DFT results

compound, functional, work of separation [J/m^2], shortest interatomic distance across the interface [angstrom], interface dipole [eV]
SiO2(10-10) [P3_221]/Sr2B2O5(101) [P2_1/c] junction, r²SCAN+rVV10, 1.79, 1.64, 5.97